| compound | symmetry | theory | remark | σ/τ (undoped, 300 K) [×10¹⁸ per Ω m s] | σ/τ (undoped, 600 K) [×10¹⁸ per Ω m s] | σ/τ (undoped, 900 K) [×10¹⁸ per Ω m s] |
|---|---|---|---|---|---|---|
| ThRh2B2C | I4/mmm | r2SCAN + spin-orbit coupling | The undoped crystal's own electrons and holes change the coefficient by 10 μV/K or more up to 10²¹ per cm³ at 300 K, up to 10²¹ at 600 K and up to 10²¹ at 900 K, and the second set's often at heavier doping and lower temperature too. Those values, of which some even have their sign reversed, hang on the overlap, and on giving electrons and holes the same relaxation time. r2SCAN can close a real gap | 380 | 380 | 390 |